Computed values

Q: What does AM05 give for a neutral Fe-on-Pd antisite (FePd) in L12 Pd3Fe (32-atom simulation cell, Pd-rich chemical potentials) (remark: doubtful: it includes the strain energy of another functional's geometry)?
A: The defect formation energy is 0.62 eV.

Task: estimate the DFT-r2SCAN result for a neutral Hf vacancy defect (VHf) in HfZrCN [R3m, No. 160] (28-atom host supercell, chemical potentials taken from the elemental phases) (remark: doubtful: it includes the strain energy of another functional's geometry).
Answer: defect formation energy 5.42 eV

Task: estimate the DFT-r2SCAN result for a neutral Ag-on-Ta antisite (AgTa) in AgTaS3 (silver tantalum sulfide) [Cmcm, No. 63] (30-atom host supercell, chemical potentials taken from the elemental phases) (remark: doubtful: it includes the strain energy of another functional's geometry).
Answer: defect formation energy 5.25 eV

Task: estimate the BLYP result for neutral interstitial O (O_i) in HfWN2 (hafnium tungsten nitride) [P-6m2, No. 187] (36-atom host supercell, chemical potentials taken from the elemental phases) (remark: doubtful: it includes the strain energy of another functional's geometry).
Answer: defect formation energy 2.70 eV

Task: estimate the DFT (LDA) result for a neutral Zr-on-Al antisite (ZrAl) in Zr-Al compound Zr4Al3 [Cmmm, No. 65] (28-atom simulation cell, Al-rich chemical potentials) (remark: doubtful: it includes the strain energy of another functional's geometry).
Answer: defect formation energy 2.64 eV

Task: estimate the DFT-PBEsol result for a neutral Al-on-Pd antisite (AlPd) in Pd-Al compound Pd2Al3 [C2/m, No. 12] (in-plane strain: -1.5% biaxial, plane: (11-20), cell size: 30 atoms, μ_Al at the Al-rich limit) (remark: doubtful).
Answer: defect formation energy 0.09 eV

Task: estimate the SevenNet-l3i5 (machine-learned potential) result for neutral interstitial F (F_i) in Ba2HfZrO6 (barium hafnium zirconium oxide) [P4/mmm, No. 123] (30-atom host supercell, chemical potentials taken from the elemental phases).
Answer: defect formation energy -0.32 eV

Q: What does MACE-MPA-0 (machine-learned potential) give for a neutral N interstitial in β-Ge3N4 [P63/m] (28-atom cell, Ge-rich)?
A: The defect formation energy is 4.07 eV.

Q: What does WC give for a neutral S-on-Ta antisite (STa) in a sheet of TaS2 (tantalum sulfide) (36-atom simulation cell, Ta-rich chemical potentials) (remark: doubtful: it includes the strain energy of another functional's geometry)?
A: The defect formation energy is 5.93 eV.

Q: What does PBE+D3(BJ) give for a neutral Cs vacancy in CsCl-type CsH [Pm-3m] (32-atom cell, H-rich) (remark: doubtful: it includes the strain energy of another functional's geometry)?
A: The defect formation energy is 1.87 eV.

Q: What does DFT-PBE give for a neutral Si-on-Ti antisite (SiTi) in TiSi2O6 [C222, No. 21] (36-atom host supercell, chemical potentials taken from the elemental phases) (remark: doubtful: it includes the strain energy of another functional's geometry)?
A: The defect formation energy is 0.97 eV.

Q: What does DFT-r2SCAN give for neutral interstitial H (H_i) in Zn3Al2SnO8 (zinc aluminum tin oxide) [Cm, No. 8] (28-atom host supercell, chemical potentials taken from the elemental phases)?
A: The defect formation energy is 1.82 eV.